Calculations on Na2Li3IrO6 (space group C2/m) with DFT (r2SCAN) yield an electric field gradient (EFG) Vzz at iridium nuclei of 9.29 ×10²¹ V/m² and an EFG asymmetry (Ir) of 0.05.
Calculations on La8CoPt2 (space group C2/m) with DFT (r2SCAN) yield an electric field gradient (EFG) Vzz at platinum nuclei of 23.8 ×10²¹ V/m² and an EFG asymmetry (Pt) of 0.45.
Calculations on Na2Li3AuO4 (space group C2/m) with DFT (r2SCAN) yield an electric field gradient (EFG) Vzz at gold nuclei of 28.5 ×10²¹ V/m² and an EFG asymmetry (Au) of 0.08.
With DFT (r2SCAN), we obtain for MnIrAl2 (space group I4/mmm) an electric field gradient (EFG) Vzz at iridium nuclei of 17.3 ×10²¹ V/m² and an EFG asymmetry (Ir) of 0.00.
With DFT (r2SCAN), we obtain for La3PtCu (space group C2/m) an electric field gradient (EFG) Vzz at platinum nuclei of -23.8 ×10²¹ V/m² and an EFG asymmetry (Pt) of 0.42.
With DFT (r2SCAN), we obtain for BaCaPdAu (space group R3m) an electric field gradient (EFG) Vzz at palladium nuclei of -0.04 ×10²¹ V/m², an electric field gradient (EFG) Vzz at gold nuclei of 6.25 ×10²¹ V/m², an EFG asymmetry (Au) of 0.00 and a magnitude of the Au quadrupole coupling constant of 82.6 MHz.
With r²SCAN+rVV10, we obtain for CsCuHgS2 (space group P2/c) an electric field gradient (EFG) Vzz at mercury nuclei of -18.5 ×10²¹ V/m², an EFG asymmetry (Hg) of 0.50, a magnitude of the Hg quadrupole coupling constant of 173 MHz and a maximum mercury nuclear quadrupole resonance (NQR) frequency of 90.0 MHz.
Calculations on YRuIrSi2 (space group I-4m2) with DFT (r2SCAN) yield an electric field gradient (EFG) Vzz at iridium nuclei of 10.7 ×10²¹ V/m², an EFG asymmetry (Ir) of 0.00, a magnitude of the Ir quadrupole coupling constant of 211 MHz and a maximum iridium nuclear quadrupole resonance (NQR) frequency of 105 MHz.
With DFT (r2SCAN), we obtain for Sc3Pt3Al2 (space group P63/mcm) an electric field gradient (EFG) Vzz at platinum nuclei of 11.8 ×10²¹ V/m² and an EFG asymmetry (Pt) of 0.05.
With DFT (r2SCAN), we obtain for ScOsH5 (space group Cmcm) an electric field gradient (EFG) Vzz at osmium nuclei of 30.4 ×10²¹ V/m², an EFG asymmetry (Os) of 0.05, a magnitude of the Os quadrupole coupling constant of 632 MHz and a maximum osmium nuclear quadrupole resonance (NQR) frequency of 316 MHz.
Calculations on ordered Hf0.5Ti0.5FeIrAl (space group P-4m2) with DFT (r2SCAN) yield an electric field gradient (EFG) Vzz at iridium nuclei of 0.74 ×10²¹ V/m² and an EFG asymmetry (Ir) of 0.45.
With DFT (r2SCAN), we obtain for MgAu4Al3 (space group I4/mmm) an electric field gradient (EFG) Vzz at gold nuclei of -2.24 ×10²¹ V/m² and an EFG asymmetry (Au) of 0.91.